[ωB97M-V/C-PCM//B3LYP-D4] aqueous cleavage of the Si-C bond of Si(OH)2-CH2 in the ring Si(OH)2CH2(SiH2CH2) (a cluster model of SiC or SiCO) by OH⁻, 3 further explicit waters, etchant at 1 mol/L, associative path (remark: this method missed its lab check): Gibbs free energy of activation ΔG‡ at 25 °C for the greatest climb from the reactants or any previously reached minimum = 42.5 kJ/mol, log10 k (Eyring, per bond, k in s⁻¹, 25 °C, 1 M etchant) = 5.3
[ωB97M-V/C-PCM//B3LYP-D4] the aqueous cleavage of the Si-N bond of Si(NHSiH3)(OH)2-NHSiH3 (a cluster model of silicon nitride) by water (helped by H3PO4), 3 further explicit waters, etchant at 1 mol/L, associative path (remark: this method missed its lab check; another of the molecules may react from a side branch more easily; ωB97M-V's Si-N barriers are far below those from measured etch rates): Gibbs free energy of activation ΔG‡ at 25 °C for the greatest climb from the reactants or any previously reached minimum = 55.9 kJ/mol
[r2SCAN-D4/SMD//B3LYP-D4] the aqueous cleavage of the Si-N bond of Si(NH2)2-NH in the ring Si(NH2)2NH(SiH2NH)3 (a cluster model of silicon nitride) by OH⁻, 3 further explicit waters, etchant at 1 mol/L, an alternative to the lowest path found, associative path (remark: this method missed its lab check; ωB97M-V's Si-N barriers are far below those from measured etch rates): Gibbs free energy of activation ΔG‡ at 25 °C for the greatest climb from the reactants or any previously reached minimum = 73.9 kJ/mol
[ωB97M-V/SMD//B3LYP-D4] H₃PO₄-promoted hydrolysis by water of the Si-O bond of a Si(OH)₃-OSi(CH₃)₃ model cluster (silylated oxide or low-k film), aqueous, 3 further explicit waters, etchant at 1 mol/L, an alternative to the lowest path found, associative path (remark: this method missed its lab check; a structure keeps a stray imaginary mode; the vibrations don't confirm a saddle): Gibbs free energy of activation ΔG‡ at 25 °C for the greatest climb from the reactants or any previously reached minimum = 85.0 kJ/mol
[ωB97M-V/SMD//B3LYP-D4] rupture by HF in an aqueous medium of the silicon-silicon bond in the Si(OH)₃-Si(GeH₃)₃ cluster used to model SiGe, 3 further explicit waters, etchant at 1 mol/L, an alternative to the lowest path found, associative path (remark: this method missed its lab check): Gibbs free energy of activation ΔG‡ at 25 °C for the greatest climb from the reactants or any previously reached minimum = 61.1 kJ/mol
[PBE0-D3(BJ)/SMD//B3LYP-D4] cleavage of Si-O in Si(CH₂OH)(OH)₂-OSiH₃ by F⁻ in water, Si(CH₂OH)(OH)₂-OSiH₃ being a cluster model of either a low-k film or a silane monolayer, 3 further explicit waters, etchant at 1 mol/L, associative path (remark: this method missed its lab check): Gibbs free energy of activation ΔG‡ at 25 °C for the greatest climb from the reactants or any previously reached minimum = 52.0 kJ/mol, log10 k (Eyring, per bond, k in s⁻¹, 25 °C, 1 M etchant) = 3.7
[ωB97M-V/SMD//B3LYP-D4] HF₂⁻ attack, with NH₄⁺, on the Si-Si bond of SiH-Si in water, at a corner site of a ten-atom Si cluster capped with H that models a Si(111) surface, 3 further explicit waters, etchant at 1 mol/L, its parts already together, an alternative to the lowest path found, direct path with no adduct (remark: this method missed its lab check): Gibbs free energy of activation ΔG‡ at 25 °C for the greatest climb from the reactants or any previously reached minimum = 118.6 kJ/mol
[LC-ωPBE-D3(BJ)/SMD//B3LYP-D4] Si–C bond cleavage by aqueous OH⁻ in the low-k organosilicate cluster model Si(OH)₃-CH₃, no further explicit waters, etchant at 1 mol/L, associative path (remark: this method missed its lab check; B3LYP-D4 and ωB97M-V disagree, so the saddle may be misplaced; with so few waters the barrier may be far off): Gibbs free energy of activation ΔG‡ at 25 °C for the greatest climb from the reactants or any previously reached minimum = 123.0 kJ/mol, log10 k (Eyring, per bond, k in s⁻¹, 25 °C, 1 M etchant) = -8.8
[ωB97M-V/C-PCM//B3LYP-D4] cleavage of the Ti–O bond by aqueous OH⁻ in the Ti(OH)₃-OTi(OH)₃ cluster model of TiO₂, 1 further explicit water, etchant at 1 mol/L, hydrolysis (remark: this method missed its lab check; the metal has fewer neighbors than in many solids, so may react far more easily than its film; the metal may hold too few waters; with so few waters the barrier may be far off; ωB97M-V's barriers on metals are below measured ones; forms with a further bridge, which can be much lower, were left out): Gibbs free energy of activation ΔG‡ at 25 °C for the greatest climb from the reactants or any previously reached minimum = 25.2 kJ/mol, log10 k (Eyring, per bond, k in s⁻¹, 25 °C, 1 M etchant) = 8.4
[PBE0-D3(BJ)/SMD//B3LYP-D4] the aqueous oxidation of the Si-Si bond of SiHF2-SiH3 (a cluster model of silicon) by H2SO5, 3 further explicit waters, etchant at 1 mol/L, its parts already together, multistep oxidation (remark: this method missed its lab check): Gibbs free energy of activation ΔG‡ at 25 °C for the greatest climb from the reactants or any previously reached minimum = 58.6 kJ/mol, log10 of the reaction rate per bond in 1/s from the Eyring equation at 25 °C with the preassociated etchant complex at 1 M = 2.5
[r2SCAN-D4/SMD//B3LYP-D4] the aqueous cleavage of the Si-B bond of SiH2(OH)-BH3⁻ (a cluster model of boron-doped silicon) by F⁻ with NH4⁺, 3 further explicit waters, etchant at 1 mol/L, its parts already together, direct path with no adduct (remark: this method missed its lab check): Gibbs free energy of activation ΔG‡ at 25 °C for the greatest climb from the reactants or any previously reached minimum = 108.4 kJ/mol, log10 of the reaction rate per bond in 1/s from the Eyring equation at 25 °C with the preassociated etchant complex at 1 M = -6.2
[ωB97M-V/SMD//B3LYP-D4] the aqueous cleavage of the Si-Si bond of SiH(SiH3)2-SiH3 (a cluster model of silicon) by water, 2 further explicit waters, in pure water, direct path with no adduct (remark: this method missed its lab check): Gibbs free energy of activation ΔG‡ at 25 °C for the greatest climb from the reactants or any previously reached minimum = 151.9 kJ/mol, per-bond log10 TST rate (rate in s⁻¹) in water alone at T = 25 °C = -13.8
[LC-ωPBE-D3(BJ)/SMD//B3LYP-D4] HF-mediated aqueous cleavage, with H₃O⁺, of the Si-Si bond of Si(OH)F-Si on a cage edge, in a ten-atom silicon cluster model capped with H mimicking a (100) face, 3 further explicit waters, etchant at 1 mol/L, its parts already together, associative path (remark: this method missed its lab check): Gibbs free energy of activation ΔG‡ at 25 °C for the greatest climb from the reactants or any previously reached minimum = 107.7 kJ/mol, log10 of the reaction rate per bond in 1/s from the Eyring equation at 25 °C with the preassociated etchant complex at 1 M = -6.1
[ωB97M-V/C-PCM//B3LYP-D4] wet-etch step in which HBr in water breaks the Al-As bond of the AlAs cluster model Al(OH)₂(H₂O)-AsH₂, 3 further explicit waters, etchant at 1 mol/L, its parts already together, an alternative to the lowest path found, a path on which the metal first binds the new group (remark: this method missed its lab check; the metal has fewer neighbors than in many solids, so may react far more easily than its film; the metal may hold too few waters; ωB97M-V's barriers on metals are below measured ones): Gibbs free energy of activation ΔG‡ at 25 °C for the greatest climb from the reactants or any previously reached minimum = 62.0 kJ/mol
[ωB97M-V/SMD//B3LYP-D4] reaction SiF₃-OGa(OH)₂(H₂O) + H2O assisted by H₃PO₄ (aqueous Si–O cleavage, Ga silicate cluster model), 3 further explicit waters, etchant at 1 mol/L, associative path (remark: this method missed its lab check; the vibrations don't confirm a saddle; the metal has fewer neighbors than in many solids, so may react far more easily than its film; the metal may hold too few waters; forms with a further bridge, which can be much lower, were left out): effective activation Gibbs energy at 25 °C (maximum rise above the lowest preceding minimum, reactants and off-path minima included) = 31.4 kJ/mol, log10 k (Eyring, per bond, k in s⁻¹, 25 °C, 1 M etchant) = 7.3
[ωB97M-V/SMD//B3LYP-D4] splitting of the Si–O linkage of Si(OH)₃-OSi(NH₂)₃ (a molecular model of silicon oxynitride) by HF acting with the H₃O⁺ cation in aqueous media, 3 further explicit waters, etchant at 1 mol/L, its parts already together, an alternative to the lowest path found, associative path (remark: this method missed its lab check): Gibbs free energy of activation ΔG‡ at 25 °C for the greatest climb from the reactants or any previously reached minimum = 29.8 kJ/mol